Calculated properties

HSE06 hybrid DFT predicts that NiRb₂Br₂Cl₂ (Cmmm) has a theoretical band gap of 2.88 eV.